First-principles data

DFT (PBEsol) gives Na₂AgAuSe₂ (#187) (remark: without LO-TO splitting) a highest zone-center phonon frequency of 184 cm⁻¹.
BEEF-vdW predicts that In₂Bi₂Se₅ (#164) (-3% (0001) biaxial strain) (remark: without LO-TO splitting) has a highest zone-center phonon frequency of 173 cm⁻¹.